Calculated properties

clean NiSi(010) surface (indexed in Pnma with b as the shortest axis), surface Ni atom (bonded to 4 Si, and to Cl of the adsorbate; 0.2 Å above the adsorbate-free surface's top heavy atom) beside intact adsorbed InCl3, adsorbate coverage of 0.89 per nm²
functional: r2SCAN+rVV10
remark: the thin slab distorts; the surface is metastable, as it has a lower form; partly dissociated, with a bond stretched by over 18%; at best metastable, as a reacted form is lower
shortest bond length Ni-Si: 2.25 Å
longest bond length Ni-Si: 2.37 Å
bond length Ni-Cl (to the adsorbate): 2.34 Å